Calculated properties

TeZn, interstitial chromium atom by DD-RSH-CAM (remark: the guest may have taken a host atom's site) => shortest Cr–Zn bond length, q = 0 2.52 Å